First-principles data

amorphous InGaZnO4 (cooled at 270 K/ps), Ga atom (bonded to 4 O; 3.64 Å from the defect) at an O vacancy holding two H (charge +2; as one H on metal and a hydroxyl; the missing O was bonded to 2 In and 2 Ga; nearest metals Ga at 1.8 Å, In at 2.0 Å, Ga at 2.4 Å, In at 2.6 Å and In at 3.7 Å) by r2SCAN meta-GGA (remark: not checked against measurements; a learned potential made the glass; without the cell's charged background, about 0.2 eV higher per unit of positive charge; with the core hole its sign may differ) -> initial-state Ga 1s core-level shift (CLS) from the mean Ga binding energy in the defect-free film 0.13 eV, initial-state ΔBE(Ga 1s) vs. the same atom without the defect 0.25 eV
amorphous Ga2O3, Ga atom (bonded to 4 O; 2.68 Å from the defect) at interstitial H (charge -1; as H on metal; nearest metals Ga at 1.5 Å, Ga at 2.7 Å, Ga at 2.9 Å, Ga at 3.1 Å and Ga at 3.4 Å) by r2SCAN meta-GGA (remark: not checked against measurements; a learned potential made the glass; usually not the lowest form at this charge; without the cell's charged background, about 0.2 eV higher per unit of positive charge; with the core hole its sign may differ) -> initial-state Ga 1s core-level shift (CLS) from the mean Ga binding energy in the defect-free film 0.17 eV, initial-state ΔBE(Ga 1s) vs. the same atom without the defect -0.04 eV